Within TASK on r²SCAN geometries, Mg-doped SiGe (F-43m, 7.3×10²⁰ cm⁻³, 3.12% of Ge sites substituted) (ordered alloy, periodic array of neutral dopants, at the undoped r2SCAN lattice, no spin-orbit coupling) (remark: not checked against measurements; its carriers are neither clearly free nor bound; the valence band edge is ill-defined) is found to have a calculated mean energy of the minority-spin impurity band in the gap (above the valence band edge) of 0.11 eV, a calculated bottom of the minority-spin impurity band in the gap (above the valence band edge) of -0.03 eV, a calculated top of the minority-spin impurity band in the gap (above the valence band edge) of 0.39 eV, a filling of the minority-spin impurity band in the gap of 23 %, a share on Mg of the minority-spin impurity band in the gap of 4 % and a share on Mg's neighbors of the minority-spin impurity band in the gap of 29 %.